Calculated properties

When the reaction CH3CH(CH2)NCHCNC(CH2)CH3* → CH3C(CH2)NCCHN* + CH3CHCH2* on Ni-terminated δ-Ni2Si(100) (axes b < a < c) is calculated with rev-vdW-DF2 (remark: this method missed its lab check), the activation barrier from the adsorbed reactant is 1.19 eV.
When an O atom (bonded to 2 Ga and 1 Zn; 2.82 Å from the defect) (the lower in coupling of 2 such) at an O vacancy (charge 0; the missing O was bonded to 1 In, 1 Ga and 1 Zn; nearest metals Ga at 1.5 Å, In at 1.9 Å, Zn at 2.2 Å, Ga at 3.3 Å and Ga at 3.4 Å) in amorphous InGaZnO4 of low density (4.75 g/cm³) is calculated with HSE06 on r2SCAN geometries (remark: such values missed their lab check; a learned potential made the glass), the quadrupole coupling C_Q of ¹⁷O is -4.34 MHz.
When gaseous ReO2Cl2 (name: dichlorodioxorhenium) is calculated with PBE0-D3(BJ)//ωB97X-D3(BJ) (remark: not checked against measurements), the vertical ionization energy is 9.34 eV, the adiabatic ionization energy is 8.84 eV, the vertical electron affinity is 2.42 eV, the adiabatic electron affinity is 2.76 eV and the anion vertical detachment energy is 3.13 eV.
We ran HSE06 ΔSCF on r2SCAN+rVV10 geometries on an O atom (bonded to C and Al) of intact adsorbed AlMe2(OiPr) on α-cristobalite SiO2(101) surface with 2.4 OSi(CH3)3 and 2.4 OH groups per nm² (surface coverage 0.61 nm⁻²) (remark: its lab check passed, but had no case like this; one of several forms of this termination) and found that its core-level O 1s binding energy (from the vacuum level of the adsorbate-free surface, calibrated to one measured line) is 535.03 eV and its core-level O 1s binding-energy shift (relative to the substrate's own line) is -2.20 eV.
When a Si dangling bond (backed by two C and one N) near the interface of nitrided SiO2 on 4H-SiC(11-20) (0.6 Å into the 4H-SiC from interface 1, total charge 0, reaction: Si• + HCl → Si-Cl + H) is calculated with LC-ωPBE (remark: one path at one site in one model; the start is hardly a minimum; the reactants have a lower arrangement; not checked against measurements), the forward barrier is 0.00 eV.
We ran PBE0-D3(BJ)//ωB97X-D3(BJ) on the gas-phase dissociation Ir(MeCp)(CO) → Ir(MeCp) + CO (remark: not checked against measurements; a ground state's spin is unsure) and found that its bond dissociation energy at 0 K is 3.18 eV.
We ran ωB97M-V//ωB97X-D3(BJ) on the gas-phase fragmentation of precursor ion AlH(OH)⁺ to product ion AlH⁺ and neutral OH (remark: not checked against measurements) and found that its dissociation energy at 0 K is 5.12 eV.
When V_Se–O_Se vacancy–substitution complex, coplanar, in isolated monolayer 2H-WSe2 is calculated with r2SCAN+rVV10, the most stable charge with Fermi level in mid gap is 0.00 e.
We ran r2SCAN on r2SCAN+rVV10 geometries on an S atom (bonded to C, and to Ir of the surface) of intact adsorbed COS on p(2×2)-O/Ir(111) (0.25 ML, fcc hollow) (surface coverage 0.98 nm⁻²) (remark: at best metastable, as a reacted form is lower) and found that its Bader charge of S (ground state) is 0.01 e, its Bader charge of S (with the core hole, counting its charge) is -0.11 e and its adsorbate's gain of Bader electrons with the core hole (which overstates the charge transfer) is 0.91.
When one Rh adatom on 6% biaxially tensile-strained free-standing monolayer 1H-MoS2 with two S vacancies, one on each face, as near as they can be is calculated with RPBE on r2SCAN+rVV10 geometries (remark: not checked against measurements; assumes that the spin changes freely; leaving the opening costs more), the barrier to pass through the sheet from where it lands is 0.46 eV.
When the gas-phase dissociation AlMe2(PH3) → AlMe(PH3) + CH3 is calculated with PBE0-D3(BJ)//ωB97X-D3(BJ) (remark: not checked against measurements), the bond dissociation energy at 0 K is 2.30 eV.
We ran HSE06 hybrid DFT on an O vacancy with added 2 F near the interface of amorphous Al2O3 on amorphous InGaZnO4 (0.6 Å into the amorphous Al2O3 from interface 1) (remark: one site in one model; a lower structure may be missing; includes a wider rearrangement of the stack; not checked against measurements) and found that its passivation reaction energy (negative if exothermic) exchanging atoms with F2 molecules (Fermi level at mid-gap of amorphous InGaZnO4) is -4.39 eV and its passivation reaction energy (negative if exothermic) from 2 HF, releasing H2 (Fermi level at mid-gap of amorphous InGaZnO4) is 1.42 eV.
When the CN adsorbate layer on the Si termination of TiSi(210) (axis convention b < c < a) (slab cell with a surface area of 0.97 nm²) is calculated with r2SCAN+rVV10//rev-vdW-DF2 (remark: not checked against measurements; the surface itself rearranges; at best metastable in rev-vdW-DF2), the mean formation energy per adsorbate (11.3 per nm², against CH4(g), NH3(g) and H2(g)) is 3.29 eV.
We ran r2SCAN on r2SCAN+rVV10 geometries on an Al atom (in C2H5Al; bonded to C, and to 3 N of the surface) of the adsorbed product of the step N-H* + N-AlEt2* → (N)2AlEt* + C2H6 (earlier: AlEt3 monomer binds at N-H and loses Et as C2H6) on AlN(10-10) with coadsorbed NH2 and H, one on each first-layer Al and N atom, respectively (surface coverage 1.08 nm⁻²) (remark: the product may have lower forms) and found that its Bader charge of Al (ground state) is 2.35 e, its Bader charge of Al (with the core hole, counting its charge) is 2.51 e and its adsorbate's gain of Bader electrons with the core hole (which overstates the charge transfer) is 0.54.
When a substitutional palladium impurity in Au is calculated with r2SCAN meta-GGA (remark: the same calculation in PBEsol missed its lab check), the isotropic principal value of the elastic dipole (positive if it expands the crystal) is -2.7 eV.
When the gas-phase dissociation ZnEt(NH2) → ZnEt + NH2 is calculated with r2SCAN-D4//ωB97X-D3(BJ) (remark: not checked against measurements), the bond dissociation energy at 0 K is 3.38 eV.
When the reaction PFO* → PF* + O* on Rh(111) is calculated with harmonic transition-state theory on r2SCAN+rVV10//rev-vdW-DF2 (remark: the same calculation in rev-vdW-DF2 missed its lab check on barriers; the slab's lower magnetic state isn't used), the log10 of the forward rate constant in s⁻¹ (200 °C) is -1.8, the log10 of the forward rate constant in s⁻¹ (300 °C) is 0.7, the log10 of the forward rate constant in s⁻¹ (400 °C) is 2.6 and the log10 of the backward rate constant in s⁻¹ (300 °C, per site at unit coverages) is 1.1.
We ran r2SCAN meta-GGA on a free-standing 0.68 nm thick (110) film of MoSi2 [#139] (3 atomic planes, ordered array of 5.6 H adatoms per nm² on the upper surface, at 300 K, current flow in the [1-1-1] direction, resolved by projecting onto atom-centered spheres) and found that its share of the ballistic conductance (on the adsorbed H) is 0.6 %, its share of the ballistic conductance (layer 1 from the top, Mo/Si) is 55.4 %, its share of the ballistic conductance (layer 2 from the top, Mo/Si) is 5.3 % and its share of the ballistic conductance (layer 3 from the top, Mo/Si) is 38.6 %.
We ran PBEsol (partly with r2SCAN force constants) + T-matrix and Boltzmann transport on phosphorus substituting for aluminum in alpha-Al2O3 [#167] (neutral charge state, isotropic average) (remark: the same calculation in r2SCAN missed its lab check) and found that its lattice thermal conductivity at 300 K (1e17 defects/cm³) is 36.4 W/(m K), its lattice thermal conductivity at 300 K (1e18 defects/cm³) is 36.3 W/(m K), its lattice thermal conductivity at 300 K (1e19 defects/cm³) is 35.3 W/(m K), its lattice thermal conductivity at 300 K (1e20 defects/cm³) is 28.9 W/(m K) and its lattice thermal conductivity at 300 K (1e21 defects/cm³) is 15.9 W/(m K).
When the reaction Ti(NMe2)4 → Ti(NMe2)3* + NMe2* (Ti(NMe2)4 = tetrakis(dimethylamido)titanium) on clean W(110) (1.13 nm² periodic slab, gas held at 10 Pa) is calculated with transition-state theory on r2SCAN+rVV10 (remark: this method missed its lab check on sticking probabilities; the product can fall back, so it assumes a further step that takes 1 s; with estimated vibrations), the log10 of the net rate per site in s⁻¹, ignoring competing reactions (150 °C) is -2.9, the log10 of the net rate per site in s⁻¹, ignoring competing reactions (250 °C) is -2.3, the log10 of the net rate per site in s⁻¹, ignoring competing reactions (350 °C) is -2.0 and the log10 of the net rate per site in s⁻¹, ignoring competing reactions (450 °C) is -1.7.
When a surface Co atom (bonded to 7 Si, and to B of the adsorbate; 0.5 Å below the adsorbate-free surface's top heavy atom) beside reacted BCl3 (split into BCl2 (on Co and Si) and Cl (on Co and Si)) on clean CoSi2(111) with the surface stacking sequence Si/Co/Si (surface coverage 0.91 nm⁻²) is calculated with r2SCAN+rVV10 (remark: other products may be lower), the shortest bond length Co-Si is 2.21 Å, the longest bond length Co-Si is 2.41 Å and the bond length Co-B (to the adsorbate) is 1.94 Å.
We ran RPBE//r2SCAN+rVV10 on the reaction C2H5S* → C2H5* + S* at a full inhibitor layer of diethyl sulfide (bound by Et2S → C2H5S* + C2H5*; 2.6 per nm²) on clean Mo(110) (in-plane cell area 1.54 nm²) (remark: r2SCAN+rVV10 missed its lab check on layers' densities and losses; other bonds change too; the products may lie far above their lowest places; the reference surface relaxed to a lower form) and found that its reaction energy (to the adsorbed products) is -0.14 eV.
When F on O's site next to a vacancy of O in monoclinic HfO2 [P21/c] (on the O site with 3 Hf neighbours at a mean 2.08 Å and the O site with 3 Hf neighbours at a mean 2.08 Å, net spin 0 μB at charge +3 and 1 μB at charge +2) is calculated with HISS (remark: the pair isn't bound at some charges; this method missed its lab check), the transition level above valence band (+3/+2) is 4.09 eV and the transition level below conduction band (+3/+2) is 2.48 eV.
We ran ωB97M-V//ωB97X-D3(BJ) on the gas-phase dissociation IrH2F⁻ → IrHF + H⁻ (remark: not checked against measurements; a ground state's spin is unsure) and found that its dissociation energy at 0 K is 4.60 eV.
When the reaction Al(N(CH3)2)2F* → Al(N(CH3)2)F* + N(CH3)2* on Al-terminated γ-TiAl(110) is calculated with RPBE//rev-vdW-DF2 (remark: this method puts whole depositions too far uphill), the reaction energy (each species adsorbed separately) is 0.23 eV.
We ran transition-state theory with Eckart tunneling on ωB97M-V//ωB97X-D3(BJ) on the gas-phase reaction Hf(CH3)2Cp2 + cyclo[OSiH2OSiH2OSiH2] → Hf(OSiH2OSiH2OSiH2(cyclo[CHCHCHCHCH]))(CH3)2Cp (second reactant: a molecular model of a siloxane ring of three Si; surface modeled: silica) (remark: not checked against measurements; another of the model's groups binds in the highest saddle, which may lie too low) and found that its log10 of the reaction probability per collision (100 °C, high-pressure limit) is -29.3, its log10 of the reaction probability per collision (200 °C, high-pressure limit) is -24.5, its log10 of the reaction probability per collision (300 °C, high-pressure limit) is -21.3 and its log10 of the reaction probability per collision (400 °C, high-pressure limit) is -19.0.
When cyclo[C(CHCH)CHCHCHCHCH] adsorbed on Ru(0001) is calculated with rev-vdW-DF2, the shortest bond from adsorbate C to surface Ru is 2.06 Å and the longest C-C bond length within the adsorbate is 1.46 Å.
When a silicon vacancy complexed with a substitutional germanium impurity in Si (net spin moment: 1 μB for charge -1, 0 μB for charge -2, metastable defect configuration for charge -1) is calculated with HSE06 hybrid DFT (remark: such values missed their lab check), the relaxation energy (charge -1, from the geometry of charge -2) is 0.28 eV and the relaxation energy (charge -2, from the geometry of charge -1) is 0.29 eV.
When the reaction Rh(C2H5)(PF3)2* + H* → Rh(PF3)2* + C2H6* on Al/Rh-terminated RhAl(110) is calculated with RPBE//rev-vdW-DF2 (remark: this method puts whole depositions too far uphill), the reaction energy (each species adsorbed separately) is -1.17 eV.
We ran r2SCAN+rVV10 on a freestanding (111)-oriented monoclinic Hf0.5Zr0.5O2 (P21/c) thin film with a thickness of 5 cation layers (alternating Hf and Zr planes, 1 × (2 N substituted for 3 O) per 49 Å² cell on each surface) (remark: the same calculation in HSE06 missed its lab check; the k-mesh can miss a band edge) and found that its ionisation energy (from the bulk band edge, face with the higher vacuum level) is 6.60 eV and its ionisation energy (from the bulk band edge, face with the lower vacuum level) is 6.51 eV.
We ran HSE06 hybrid DFT on wurtzite GaN with Mg on 4.17% of the cation sites and Si on 4.17% of the cation sites (stress-free, one quasi-random Ga44Mg2Si2N48 cell, single domain) (remark: not checked against measurements) and found that its piezoelectric constant e33 is 0.80 C/m², its piezoelectric constant e31 is -0.42 C/m², its piezoelectric constant e15 is -0.30 C/m² and its piezoelectric constant e31,f of a clamped film is -0.62 C/m².
When H_i defect in amorphous In-Ga oxide, cation ratio In:Ga = 1:1 (model 6 (180 atoms/cell)) is calculated with DD-PBE0 (remark: a learned potential made the glass; not checked against measurements), the transition level below conduction band (+1/-1, between each charge's most stable site, counting only the hydride at -1) is -0.60 eV and the transition level below conduction band (+1/-1, between each charge's most stable site) is -0.32 eV.